With DFT-r2SCAN, we obtain for an O atom (bonded to 1 In and 2 Ga; 3.60 Å from the defect) at interstitial H (charge -1; as H on metal; nearest metals Zn at 1.6 Å, Zn at 2.0 Å, Ga at 2.5 Å, In at 3.2 Å and In at 3.2 Å) in amorphous indium gallium zinc oxide with an atomic ratio of In:Ga:Zn = 4:2:3 (remark: not checked against measurements; a learned potential made the glass; usually not the lowest form at this charge; without the cell's charged background, about 0.2 eV higher per unit of positive charge; with the core hole its sign may differ) an initial-state O 1s binding-energy shift (relative to its element's mean in the defect-free film) of 0.11 eV and an initial-state O 1s binding-energy shift (relative to the same atom without the defect) of 0.00 eV.

With RPBE on r2SCAN geometries, we obtain for K on Ta's site in amorphous TaN (mean over sites) (remark: not checked against measurements; a learned potential made the glass) a substitution energy (against bulk K and bulk Ta) of 3.41 eV.

Calculations on an O atom (bonded to 2 In and 1 Ga; to 2 In, 1 Ga and 1 Zn without the defect; 1.80 Å from the defect) at interstitial H (charge +1; as a hydroxyl; nearest metals Zn at 2.5 Å, In at 2.6 Å, Ga at 3.0 Å, In at 3.0 Å and In at 3.2 Å) in amorphous InGaZnO4 with DFT-r2SCAN (remark: not checked against measurements; a learned potential made the glass; includes a lasting rearrangement of the glass; without the cell's charged background, about 0.2 eV higher per unit of positive charge; with the core hole its sign may differ) yield an initial-state O 1s binding-energy shift (relative to its element's mean in the defect-free film) of -0.50 eV and an initial-state O 1s binding-energy shift (relative to the same atom without the defect) of -0.37 eV.

With r2SCAN+rVV10//rev-vdW-DF2, we obtain for Rh(111) slab with an OH adsorbate layer (cell cross-section 1.01 nm^2) (remark: the slab's lower magnetic state isn't used) a mean formation energy per adsorbate (1.0 per nm², against H2O(g) and H2(g)) of -0.19 eV, a mean formation energy per adsorbate (4.0 per nm², against H2O(g) and H2(g)) of -0.20 eV, a mean formation energy per adsorbate (7.9 per nm², against H2O(g) and H2(g)) of -0.21 eV, a mean formation energy per adsorbate (11.9 per nm², against H2O(g) and H2(g)) of -0.08 eV, a mean formation energy per adsorbate (13.9 per nm², against H2O(g) and H2(g)) of 0.03 eV and a mean formation energy per adsorbate (15.9 per nm², against H2O(g) and H2(g)) of 0.14 eV.

With transition-state theory on ωB97M-V//r2SCAN+rVV10, we obtain for bis(ethylcyclopentadienyl)ruthenium adsorbed on a full inhibitor layer of butyltrihydroxysilane (bound by Si(nBu)(OH)3 + H* → SiC4H11O2* + H2O; 2.8 per nm²), less one molecule per cell, on a-SiO₂ (4.1 OH/nm²) (simulation cell cross-section 1.45 nm²) (remark: not checked against measurements; one patch of a glass that a learned potential made; the slab has a lower form; with estimated vibrations) a Arrhenius activation energy of molecular desorption (250 °C) of 1.02 eV, a log10 of the rate constant of molecular desorption in s⁻¹ (150 °C) of 6.1, a log10 of the rate constant of molecular desorption in s⁻¹ (250 °C) of 8.4 and a log10 of the rate constant of molecular desorption in s⁻¹ (350 °C) of 10.0.

With ωB97M-V/C-PCM//B3LYP-D4, we obtain for HF₂⁻-induced splitting of GaF₂(H₂O)-OGa(OH)₂(H₂O) (Ga₂O₃ model cluster) at its Ga–O bond under aqueous conditions (explicit solvation by 3 further H2O, 1 mol dm⁻³ etchant, mechanism in which the metal first coordinates the new ligand) (remark: this method missed its lab check; includes the metal's uptake of water; the metal may hold too few waters; forms with a further bridge, which can be much lower, were left out) a Gibbs energy of the product complex relative to the separated reactants (25 °C) of -43.4 kJ/mol.

Calculations on the reaction 3 Mo(PF3)6(g) + SiH3N(CH3)2(g) → Mo3Si(s) + 18 PF3(g) + CH3NCH2(g) + 2 H2(g) with r2SCAN+rVV10//rev-vdW-DF2 (remark: this method missed its lab check, putting depositions too far uphill) yield an electronic reaction energy of 13.20 eV, a reaction free energy with each gas at 1 bar (200 °C) of -1.34 eV, a reaction free energy with each gas at 1 bar (300 °C) of -4.05 eV and a reaction free energy with each gas at 1 bar (400 °C) of -6.72 eV.

Calculations on the etch step (*Si)3SiH + I(g) → (*Si)3Si• + HI(g) (I• taking H) on H-terminated Si(111) (one H per surface Si atom) (supercell cross-section 1.15 nm²) with r2SCAN+rVV10 (remark: not checked against measurements; the product is barely a minimum) yield a desorption energy of the gaseous product of 0.19 eV.

Calculations on substitutional antimony on the gallium site in zinc-blende GaP (charge q = 0, n_def = 1×10²⁰ cm⁻³) with r2SCAN + T-matrix and Boltzmann transport (remark: this method missed its lab check; its structure depends on the supercell's size) yield a mean phonon-defect scattering rate from the mass change alone (0.5 THz) of 0.0053 ns⁻¹, a mean phonon-defect scattering rate from the mass change alone (1 THz) of 0.11 ns⁻¹, a mean phonon-defect scattering rate from the mass change alone (1.5 THz) of 0.83 ns⁻¹, a mean phonon-defect scattering rate from the mass change alone (2 THz) of 6.2 ns⁻¹ and a mean phonon-defect scattering rate from the mass change alone (3 THz) of 34 ns⁻¹.

With r2SCAN with HSE06 band edges, we obtain for Ir on Zr's site in ZrO2 (space group P42/nmc) (remark: spin-orbit coupling matters here, and is left out; less sure for a partly filled d or f shell; an unsure finite-size correction; the host's gap may be too narrow) a transition level above valence band (+7/+5) of 1.09 eV and a transition level below conduction band (+7/+5) of 4.62 eV.

With r2SCAN on r2SCAN+rVV10 geometries, we obtain for a surface Ru atom (bonded to 9 Ru, and to O and C of the adsorbate; level with the adsorbate-free surface's top heavy atom; one of 3 alike) beside intact adsorbed tricarbonyl(1,3-cyclohexadiene)ruthenium on bare (0001)-oriented ruthenium surface (surface concentration Γ = 0.99 nm⁻²) (remark: at best metastable, as a reacted form is lower) a Bader charge of Ru (ground state) of 0.19 e and a Bader charge of Ru (with the core hole, counting its charge) of -0.12 e.

With DFT-r2SCAN, we obtain for the N_O substitutional defect in the Ti₃AlC(001)/m-HfO₂(001)/Ti₃AlC(001) heterostructure (in m-HfO₂, 8.7 Å from the outermost atomic plane of the electrode at interface 1, coordinated by 3 Hf, 7.5×10¹³ cm⁻²) (remark: one site in one model) a charge state at the electrode's Fermi level of -1 e, a number of Bader electrons that the electrode gains from the defect of -0.16, a Bader charge of the N atom of -1.68 e and a length of the N atom's shortest bond, to Hf of 1.98 Å.

With harmonic transition-state theory on RPBE//rev-vdW-DF2, we obtain for the TiBr₄* + Al* -> TiBr₃* + AlBr* step on the Al-terminated Al₃Ti(110) slab (remark: the program warned about an electronic state) a log10 of the forward rate constant in s⁻¹ (200 °C, per site at unit coverages) of 8.2, a log10 of the forward rate constant in s⁻¹ (300 °C, per site at unit coverages) of 9.1, a log10 of the forward rate constant in s⁻¹ (400 °C, per site at unit coverages) of 9.7 and a log10 of the backward rate constant in s⁻¹ (300 °C, per site at unit coverages) of 6.0.

Calculations on one He atom in hydrogenated amorphous silicon carbonitride (SiCN:H) with 39% H (modelled as Si36N22C28H54) (at one cell's lowest site, centred 3.08 Å from the nearest atom of the undisturbed glass, closest contact He to H 3.09 Å, at rest) with r2SCAN+rVV10 (remark: the glass is a bond-switching model) yield a Bader charge of He of -0.01 e, a largest displacement of an atom of the glass of 0.01 Å and a strain energy of the glass of 0.00 eV.

With ωB97M-V//ωB97X-D3(BJ), we obtain for the gas-phase ion-pair formation e⁻ + BMe(NMe2) → B(NMe2)⁺ + CH3⁻ + e⁻ (remark: not checked against measurements) a thermochemical threshold energy at 0 K of 11.19 eV.

Calculations on Ag on Zn's site next to interstitial Zn in wurtzite ZnO (space group P63mc) (charge +1) with DFT-r2SCAN (remark: such values missed their lab check) yield an initial-state O 1s binding-energy shift from the perfect crystal (mean over 2 atoms 1.9 Å from the defect's centre) of 0.77 eV, an initial-state O 1s binding-energy shift from the perfect crystal (one atom 2.4 Å from the defect's centre) of 0.57 eV, an initial-state O 1s binding-energy shift from the perfect crystal (one atom 2.9 Å from the defect's centre) of 0.11 eV, an initial-state O 1s binding-energy shift from the perfect crystal (one atom 3.1 Å from the defect's centre) of 0.88 eV and an initial-state O 1s binding-energy shift from the perfect crystal (mean over 2 atoms 3.6 Å from the defect's centre) of 0.55 eV.

With r2SCAN-D4//ωB97X-D3(BJ), we obtain for the gas-phase dissociative electron attachment e⁻ + TaF4(OtBu) → TaF3(OtBu) + F⁻ (remark: not checked against measurements) a thermochemical threshold energy at 0 K of 2.87 eV.

Calculations on bare GaAs(110) with r2SCAN+rVV10 (remark: a thin slab's edges, which may be those of its other face) yield a valence band maximum relative to the vacuum level of -5.17 eV and a conduction band minimum relative to the vacuum level of -4.16 eV.

Calculations on the post-reaction complex of the ligand exchange InF₃ + Zn(C₂H₅)₂ → In(C₂H₅)F₂ + Zn(C₂H₅)F in the gas phase (2S+1 = 1) with PBE0-D3(BJ)//ωB97X-D3(BJ) (remark: not checked against measurements) yield an enthalpy at 298 K relative to the separated reactants of -243.9 kJ/mol.

Calculations on a Cl atom (bonded to Al of the surface) of reacted SnCl4 (split into Cl3Sn (on Al and O) and Cl (on Al)) on pristine α-Al₂O₃(0001) (surface concentration Γ = 0.73 nm⁻²) with HSE06 ΔSCF on r2SCAN+rVV10 geometries (remark: its lab check passed, but had no case like this; other products may be lower) yield a core-level Cl 2p3/2 binding energy (from the vacuum level of the adsorbate-free surface, calibrated to one measured line) of 202.96 eV.

With r2SCAN ΔSCF on r2SCAN+rVV10 geometries, we obtain for an N atom (in Cl3H2NTa; bonded to 2 H and Ta) of the adsorbed product of the step N-TaCl4* + NH3 → N-TaCl3(NH2)* + HCl (earlier: TaCl5 binds at N-H and loses Cl as HCl) on β-Si3N4(0001) with 6.0 NH2 and 6.0 NH per nm² (coverage 0.67 per nm²) (remark: its lab check passed, but had no case like this; the product may have lower forms) a core-level N 1s binding energy (from the vacuum level of the adsorbate-free surface, calibrated to one measured line) of 401.50 eV, a core-level N 1s binding-energy shift (relative to the substrate's own line) of 1.08 eV, an initial-state part of the N 1s shift (relative to the substrate's own line) of 0.46 eV and a final-state (screening) part of the N 1s shift (relative to the substrate's own line) of 0.62 eV.

Calculations on the ligand transfer F* + SiCl(CH3)3 → Cl* + SiF(CH3)3, which hands Cl to a top Hf atom (originally bonded to 6 F) on (100) surface of HfF₄ (1.52 nm^2 surface supercell) with rev-vdW-DF2//r2SCAN+rVV10 (remark: r2SCAN+rVV10 missed its lab check on barriers) yield an activation barrier (from the adsorbed state) of 0.95 eV, a transition-state energy (relative to the separated reactants) of 0.05 eV, a reverse barrier (from the adsorbed products) of 0.90 eV and an overall barrier (largest rise from any state to a later one, desorption included) of 0.95 eV.

Calculations on an isolated system of one neutral hydrogen atom and one neutral krypton atom (lowest state found, impact parameter b = 0, vs. Ecm) with scalar-relativistic MP2 (remark: not checked against measurements) yield a distance of closest approach (at 1000 eV) of 0.1728 Å and a distance of closest approach (at 3000 eV) of 0.0903 Å.

With DFT-r2SCAN, we obtain for substitutional hydrogen on the oxygen site in HfO₂ (space group Pca2₁, #29) (lattice site of multiplicity 4 and Wyckoff letter a, bonded to 4 Hf and 3 O, bond lengths averaging 2.33 Å) a distance from the H atom to its nearest neighbour, Hf (charge -1) of 1.91 Å and a displacement of the H atom from the lattice site (charge -1) of 1.40 Å.